First-principles data

Within PBEsol on HSE06 geometries, the B_Si–v_Si center in 3C-SiC in F4̄3m (3C polytype, charge -1, spin 1, about Cs symmetry, nucleus: Si with 4 C at 1.84 to 1.90 Å, 3.73 Å from the atom with the most spin, mean of 2 alike) (remark: the ground state is unsure; may be spin-contaminated; the isotropic part lacks core polarization) is found to have an isotropic part of the ²⁹Si hyperfine tensor of 9.69 MHz and a ²⁹Si dipolar hyperfine coupling T (A∥ = a_iso + 2T) of 0.21 MHz.